Computed values

HSE06, as a correction to r2SCAN+rVV10 run on monoclinic RbAu(SeO4)2 (space group C2/m), (0 0 1)-oriented surface, against: CdTe finished: ionisation potential at the HSE06 level = 7.21 eV, HSE06 electron affinity = 4.09 eV